{"formula": "Cs3 Er1 O8 V2", "sg": "P-3m1, #164", "xc": "r²SCAN+SOC", "remark": "doubtful", "directionally averaged hole effective mass (harmonic mean) [m_0]": 3.806}
{"formula": "Al2 Cu1 Hf2 Ni3", "sg": "P3m1, #156", "xc": "SevenNet-0 (machine-learned potential)", "lowest ω_opt(Γ) (< 0 if imaginary) [1/cm]": 71.34}
{"formula": "Ba1 Bi2 Zn2", "sg": "I4/mmm, #139", "xc": "BEEF-vdW", "ΔHf [eV per atom]": -0.40}
{"formula": "Mn5Au", "sg": "Cmmm", "xc": "MACE-MPA-0 (machine-learned potential)", "Hill-averaged shear modulus GH [GPa]": 57.41, "E_VRH [GPa]": 137.2, "highest zone-center phonon frequency of the computed cell [1/cm]": 190.7, "Poisson's ratio (Voigt–Reuss–Hill average)": 0.195, "longitudinal acoustic velocity (polycrystalline average) [km s⁻¹]": 3.874, "polycrystalline shear wave velocity [km s⁻¹]": 2.384}